r²SCAN+rVV10 predicts that a free-standing (101) film of 8 cation layers cut from polar orthorhombic (Pca21) HfO2 (polar axis c, with 5 H2O taken up on each face per 36 Å² cell) (remark: not checked against measurements; it may have no barrier to the lower form; only metastable) has a polar displacement in the film's middle as a share of the bulk's (along the bulk's direction) of 56 %, a polar displacement of the cations relative to the anions in the film's middle (in-plane magnitude) of 0.163 Å and a polar displacement of the cations relative to the anions in the film's middle (toward the positive face) of 0.068 Å.

r²SCAN+rVV10 predicts that a free-standing (111) slab of polar orthorhombic (Pca21) ZrO₂ with 2 cation layers (P ∥ c, F⁻(ads) on the P+ face and substitutional F_O on the P− face, 1 of each per 46 Å² cell) (remark: not checked against measurements) has a polar displacement in the film's middle as a share of the bulk's (along the bulk's direction) of 85 %, a polar displacement of the cations relative to the anions in the film's middle (in-plane magnitude) of 0.185 Å and a polar displacement of the cations relative to the anions in the film's middle (toward the positive face) of 0.170 Å.

r²SCAN+rVV10 predicts that a free-standing (001) slab of polar orthorhombic (Pca21) Hf₀.₅Zr₀.₅O₂ with 6 cation layers (polar axis c, Hf and Zr in alternate planes, at +3% biaxial strain, with 1 × (OH⁻ added on the positive face and H⁺ added on the negative face) per 28 Å² cell) (remark: not checked against measurements) has a polar displacement in the film's middle as a share of the bulk's (along the bulk's direction) of 125 %, a polar displacement of the cations relative to the anions in the film's middle (in-plane magnitude) of 0.015 Å and a polar displacement of the cations relative to the anions in the film's middle (toward the positive face) of 0.311 Å.